{"formula": "BiTaO4", "sg": "P-1", "case": "point defect Re_Ta (site 1 of 2), 1/4 substitution", "xc": "optB88-vdW", "net spin magnetisation per cell [μ_B]": 1.999, "highest spin magnetic moment among all atomic sites [μ_B]": 1.369}
{"formula": "Ca2Mg3Ir", "sg": "P63/mmc", "case": "(10-10) surface, 15.3 Å film", "xc": "r²SCAN", "DOS within ~0.2 eV of EF [states/eV per atom]": 0.609}
{"formula": "Ca2Au3Zn6", "sg": "P31m", "case": "neutral Ca vacancy, 33-atom cell, from the pure elements", "xc": "SOGGA", "remark": "doubtful: it includes the strain energy of another functional's geometry", "defect formation enthalpy ΔHf [eV]": 3.45}
{"formula": "PdIn4", "sg": "P4/nbm", "case": "(0 0 1) slab, t_film = 11.6 Å", "xc": "EV93", "work function φ [eV]": 3.23}
{"formula": "Ag2AuVS4", "sg": "I-42m", "case": "neutral point defect Vac_Au, 32-atom supercell", "xc": "r²SCAN", "average outward relaxation of the first-neighbor shell around the defect [angstrom]": -0.037, "displacement d_max of the most displaced host atom [angstrom]": 0.069}
{"formula": "CaPd3S4", "sg": "Pm-3n", "xc": "B3PW91", "remark": "doubtful", "calculated largest Eg near the Fermi energy [eV]": 0.390, "calculated E_LUMO − E_HOMO [eV]": 0.390}
{"formula": "HgGeSe", "sg": "P21/m", "case": "(100) surface, 7.9 Å film", "xc": "SCAN+rVV10", "remark": "doubtful: it includes the strain energy of another functional's geometry", "surface energy per unit area [J/m²]": 0.31}
{"formula": "Pb7S2Se5", "sg": "C2/m", "case": "Bi substituting for S, 1 in 6", "xc": "r²SCAN", "energy of substitution [eV]": 2.49}
{"formula": "La8GeSe7", "sg": "I4/mmm", "case": "neutral point defect Ge_Se (site 1 of 3), 32-atom host supercell, chemical potentials taken from the elemental phases", "xc": "SevenNet-l3i5 (machine-learned potential)", "defect formation enthalpy ΔHf [eV]": 2.22}
{"formula": "Sr2Au3Ag", "sg": "Cm", "case": "neutral Sr vacancy (site 2 of 2), 24-atom cell", "xc": "r²SCAN", "DOS within ~0.4 eV of EF [states/eV per atom]": 0.283}
{"formula": "Zr2TiVN4", "sg": "R3m", "case": "point defect Ni_V, 1/4 substitution", "xc": "LDA", "remark": "doubtful: it includes the strain energy of another functional's geometry", "energy of substitution [eV]": 3.15}
{"formula": "VMo3Ge5Si3", "sg": "Pm", "case": "point defect Sn_Ge (site 1 of 5), 1/10 substitution", "xc": "r²SCAN+SOC", "DOS within ~0.4 eV of EF [states/eV per atom]": 0.268}
{"formula": "KTlS3", "sg": "Cc", "case": "P substituting for S (next to 2 S), 1 in 24", "xc": "r²SCAN+rVV10", "net spin magnetisation per cell [μ_B]": 1, "highest spin magnetic moment among all atomic sites [μ_B]": 0.230}
{"formula": "HfNi2As2", "sg": "P-3m1", "case": "(11-20) surface, 5.9 Å film", "xc": "MS1", "remark": "doubtful: it includes the strain energy of another functional's geometry", "surface energy per unit area [J/m²]": 1.35}
{"formula": "Sr4Mg5La", "sg": "P4/mmm", "case": "(1 1 0) slab, t_film = 11.5 Å", "xc": "r²SCAN+SOC", "calculated bandgap [eV]": 0.00}
{"formula": "MgZn3SSe3", "sg": "Cm", "case": "(0 1 0) slab, t_film = 10.0 Å", "xc": "r²SCAN", "VBM depth below vacuum [eV]": 6.20}
{"formula": "SnSi3", "sg": "P-4m2", "case": "point defect Al_Sn (site 2 of 2), 8.33% Al-doped", "xc": "r²SCAN", "lattice parameter a [angstrom]": 4.015, "unit-cell edge length c [angstrom]": 17.32, "avg. dopant–NN distance (4 neighbors) [angstrom]": 2.459, "ΔV/V (per-atom volumes) [%]": -0.728}
{"formula": "RhAsTe", "sg": "P21/c", "case": "(0 1 0) slab, t_film = 12.3 Å", "xc": "HSE06", "remark": "doubtful: this k-mesh is coarse for a metal", "electron affinity (EA) [eV]": 4.64}
{"formula": "TiAl2", "sg": "P63/mmc", "case": "titanium-site vanadium, 1/12 substitution", "xc": "LDA", "remark": "doubtful: it includes the strain energy of another functional's geometry", "energy of substitution [eV]": 1.03}
{"formula": "RuSeTe", "sg": "P213", "case": "(0 0 1) slab, t_film = 12.3 Å", "xc": "HSE06", "calculated bandgap [eV]": 1.44}
{"formula": "Cs2ZnSnSe4", "sg": "I-42m", "xc": "LDA", "effective mass of electrons [m0]": 0.45}
{"formula": "AuAl7", "sg": "Fm-3m", "case": "point defect In_Al (next to 12 Al), 1/56 substitution", "xc": "r²SCAN+rVV10", "energy of substitution [eV]": 0.96}
{"formula": "Pb4O2SBr2", "sg": "C2/m", "xc": "r²SCAN+rVV10", "effective mass of electrons [m0]": 0.27}
{"formula": "TiNb4", "sg": "C2/m", "xc": "r²SCAN", "minimum atomic pair distance r_min [angstrom]": 2.801}